Compound	Case	Method	Remark	Result
clean RuAl(110) slab	Cl atom (bonded to Si) of intact adsorbed SiHCl3, surface coverage 1.00 nm⁻²	r2SCAN ΔSCF on r2SCAN+rVV10 geometries	not checked against measurements; at best metastable, as a reacted form is lower	Cl 2p3/2 XPS shift due to initial-state effects, relative to Si-bound Cl in SiHCl₃ vapor, after adding the work function of the surface without adsorbate 0.82 eV
clean NiAl(110) slab	Cl atom (bonded to W, and to Al of the surface; one of 4 alike) of intact adsorbed WCl5, surface coverage 1.08 nm⁻²	r2SCAN ΔSCF on r2SCAN+rVV10 geometries	not checked against measurements	Cl 2p3/2 XPS shift due to initial-state effects, relative to H-bound Cl in HCl vapor, after adding the work function of the surface without adsorbate 0.16 eV